When Ca3Ag (space group Pnma) is calculated with r²SCAN, the (ρλ)_max (worst transport axis) is 21.9 ×10⁻¹⁶ Ω m². We ran r²SCAN on Ta4Al5 (space group I4/mmm) and found that its (ρλ)_max (worst transport axis) is 22.4 ×10⁻¹⁶ Ω m². When Rh6Ge2Si (space group P-62m) is calculated with r²SCAN, the (ρλ)_max (worst transport axis) is 26.1 ×10⁻¹⁶ Ω m². When Sc4AlN2S (space group P-6m2) is calculated with r²SCAN, the (ρλ)_max (worst transport axis) is 184 ×10⁻¹⁶ Ω m². When Ru2ZrAl (space group P4/mmm) is calculated with r²SCAN, the (ρλ)_max (worst transport axis) is 12.6 ×10⁻¹⁶ Ω m². When La4GeAs2 (space group I-42d) is calculated with r²SCAN+rVV10, the (ρλ)_max (worst transport axis) is 27.4 ×10⁻¹⁶ Ω m². When Na4Mn3PaSe8 (space group R-3m) is calculated with r²SCAN, the (ρλ)_max (worst transport axis) is 464 ×10⁻¹⁶ Ω m² and the spin polarization P of the electric current is 100 %. We ran r²SCAN on Y3CSb (space group P4/mbm) and found that its (ρλ)_max (worst transport axis) is 22.3 ×10⁻¹⁶ Ω m². We ran r²SCAN+rVV10 on AuSn2Bi (space group Cmcm) and found that its (ρλ)_max (worst transport axis) is 51.6 ×10⁻¹⁶ Ω m². When EuCr2B6 (space group Immm) is calculated with r²SCAN, the (ρλ)_max (worst transport axis) is 23.5 ×10⁻¹⁶ Ω m². When Mg2CuSi (space group Amm2) is calculated with r²SCAN, the (ρλ)_max (worst transport axis) is 20.2 ×10⁻¹⁶ Ω m². We ran r²SCAN+U on Bi2MgCrO6 (space group P-1) and found that its (ρλ)_max (worst transport axis) is 399 ×10⁻¹⁶ Ω m² and its spin polarization P of the electric current is 100 %. When PtAg3Au12 (space group P4/mmm) is calculated with r²SCAN, the (ρλ)_max (worst transport axis) is 11.9 ×10⁻¹⁶ Ω m². When HfRhGe2 (space group Pbam) is calculated with r²SCAN, the (ρλ)_max (worst transport axis) is 36.2 ×10⁻¹⁶ Ω m². When Fe6Ge2Si (space group P-62m) is calculated with r²SCAN, the (ρλ)_max (worst transport axis) is 28.3 ×10⁻¹⁶ Ω m² and the spin polarization P of the electric current is 69 %. We ran r²SCAN on Pd12Sn3Te (space group P4/mmm) and found that its (ρλ)_max (worst transport axis) is 43.6 ×10⁻¹⁶ Ω m². When AgSn (space group Cmcm) is calculated with r²SCAN, the (ρλ)_max (worst transport axis) is 11.5 ×10⁻¹⁶ Ω m². When Y3CSe (space group C2/c) is calculated with r²SCAN, the (ρλ)_max (worst transport axis) is 89.8 ×10⁻¹⁶ Ω m² and the spin polarization P of the electric current is -11 %. We ran r²SCAN on Ag4GaAl2 (space group P3m1) and found that its (ρλ)_max (worst transport axis) is 18.7 ×10⁻¹⁶ Ω m². When BaMgAu2Ga2 (space group P-3m1) is calculated with r²SCAN, the (ρλ)_max (worst transport axis) is 222 ×10⁻¹⁶ Ω m². We ran r²SCAN on CaScRh2 (space group P4/mmm) and found that its (ρλ)_max (worst transport axis) is 14.0 ×10⁻¹⁶ Ω m². We ran r²SCAN on YV6Sn2Ge4 (space group P6/mmm) and found that its (ρλ)_max (worst transport axis) is 67.8 ×10⁻¹⁶ Ω m². When Fe2Rh3 (space group P-3m1) is calculated with r²SCAN, the (ρλ)_max (worst transport axis) is 65.0 ×10⁻¹⁶ Ω m². When Ca5In6 (space group Immm) is calculated with r²SCAN, the (ρλ)_max (worst transport axis) is 43.0 ×10⁻¹⁶ Ω m².